Crystal & Symmetry & Case & Theory & Energy of filled surface states above the top of the valence band [eV] & Isotropic surface stress f (tensile positive) [N/m] \\
\hline
(11-20) Y2C3N6 surface & R-3c & top layer CN4, then 2 C & r²SCAN & 1.23 & 0.2 \\